GGA-PBEsol predicts that W3Ta2 in Fmmm has a volume of 16.3 Å³/atom.

LDA (VWN) gives a sheet of PbCdI4 in P2/m (2 layers) a calculated band gap of 2.02 eV.

GGA-PBE gives a neutral vanadium vacancy defect in VBiMg2O6 in Pnma (40-site supercell) a net spin moment of the cell of 1.002 μB and a largest spin moment on one atom of 0.422 μB.

LDA gives the (001) surface of orthorhombic PtSi in Pnma (9.0 Å film) (remark: doubtful: it includes the strain energy of another functional's geometry) a surface energy of 1.83 J/m2.

vdW-DF-cx predicts that a two-dimensional (2D) nanosheet of Pb3GeSe4 has a calculated band gap of 1.32 eV.

r²SCAN predicts that a neutral Br vacancy defect in vacancy-ordered double perovskite PtCs2Br6 (36-site supercell) has a mean outward shift of the defect site's first shell of neighbours of 0.053 Å and a largest shift of a host atom of 0.195 Å.

HSE06@PBE gives the (11-20) surface of CdZnSe2 in R3m (8.3 Å film) an ionization energy of 6.33 eV.

PBEsol+D3(BJ) predicts that a two-dimensional (2D) nanosheet of CNH6F in R3m (3-layer stack) has a cleavage energy of 0.67 J/m2.

GGA-PBEsol gives rocksalt PbSe in Fm-3m a lattice constant a of 6.104 Å, a density of 8.359 g/cm³, a mean distance to the nearest neighbour of 3.052 Å and a shortest distance between two atoms of 3.052 Å. In the lab, it shows a = 6.124 Å (298 K) and a density of 8.15 g/cm³ (cubic).

GGA-PBEsol predicts that a substitutional Zn impurity at the Ni site (site 1 of 3) in Ni3Co2Fe3 in P-4m2 (16.7% Zn substitution) has a density of states within about 0.4 eV of the Fermi level of 0.861 states/eV per atom, a spin polarisation near the Fermi level of -51.72 %, a net spin moment of the cell of 25.19 μB and a largest spin moment on one atom of 2.652 μB.

GGA-PBE gives the (100) facet of ordered Sn0.5Ge0.5 in Fmmm (slab thickness = 8.2 Å) (remark: doubtful) a density of states within about 0.2 eV of the Fermi level of 0.521 states/eV per atom.

r²SCAN gives ordered Sn0.5Si0.5O2 in Cmmm a volume of 9.9 Å³/atom.

PBE+D3(BJ) predicts that a two-dimensional (2D) nanosheet of TiHfS2Se2 in Pm (1-layer-thick film) has a formation energy of -1.27 eV/atom.

optB88-vdW gives the (010) surface of Ge5SSe2Te2 in Cm (8.0 Å film) an electron affinity of 4.28 eV.

GGA-PBEsol gives the (001) facet of ordered Ge0.5Si0.5O2 in P-421m (slab thickness = 16.7 Å) an ionization energy of 6.37 eV.

PET-MAD-S 1.6 (machine-learned potential) predicts that the (010) surface of Ge5Si3C2 in Cm (5.5 Å film) has a surface energy of 1.05 J/m2.

SevenNet-0 (machine-learned potential) gives the (100) facet of WTa in P2/m (slab thickness = 9.4 Å) a surface energy of 3.38 J/m2.

r²SCAN gives In2Al3P3Sb2 in Cm a volume of 25.9 Å³/atom.

GGA-PBEsol predicts that the (11-20) facet of GePbCSn in P3m1 (slab thickness = 6.1 Å) has a mean distance to the nearest neighbour of 2.191 Å, a distance between the film's outermost nuclei of 4.715 Å and a shortest distance between two atoms of 1.322 Å.

rigid-ion Morse (force field) predicts that the (001) surface of rock-salt MnO in Fm-3m (13.3 Å film) (remark: not the ground state) has a surface energy of 0.96 J/m2.

GGA-PBEsol gives ordered Ta0.5Nb0.5Ru3 in P4/mmm a lattice constant a of 3.859 Å and a lattice constant c of 7.678 Å.

SCAN gives the (100) facet of Ga3P2As in I-4m2 (slab thickness = 3.9 Å) a calculated band gap of 1.94 eV.

PET-OMAD-S+D3(BJ) (machine-learned potential) gives the (11-20) surface of CdZn4S4Te in R3m (8.0 Å film) a surface energy of 0.58 J/m2.

r²SCAN predicts that a substitutional Co impurity at the Ru site in filled skutterudite Ru4LaP12 (1/8 substitution) has a lattice constant a of 8.048 Å, a mean distance from the doped site to its 6 nearest neighbours of 2.298 Å and a change in volume per atom of -1.142 %.